Crystal	Case	Theory	Remark	Electric quadrupole coupling constant C_Q of the O-17 nucleus [MHz]
amorphous InGaZnO4 (cooled at 3 K/ps)	O atom (bonded to 1 Ga and 3 Zn at 1.95 to 2.18 Å), defect-free, quenched sample 2	HSE06 on r²SCAN geometries	such values missed their lab check; a learned potential made the glass	-2.93